First-principles data

low-density non-crystalline InGaZnO4 (mass density 5.53 g/cm³), In atom (neighbours O at 2.06, 2.09, 2.30, 2.35 and 2.38 Å; H at 1.92 Å; nearest metal Zn at 3.14 Å; 1.92 Å from the defect) at an O vacancy holding two H (charge +2; as one H on metal and a hydroxyl; the missing O was bonded to 2 In and 1 Zn; nearest metals In at 2.1 Å, In at 2.1 Å, Zn at 2.6 Å, Zn at 3.6 Å and Zn at 3.6 Å) by r2SCAN ΔSCF (remark: not checked against measurements; a learned potential made the glass; without the cell's charged background, about 0.2 eV higher per unit of positive charge) => core-level In 3d binding-energy shift (relative to its element's mean in the defect-free film) 0.19 eV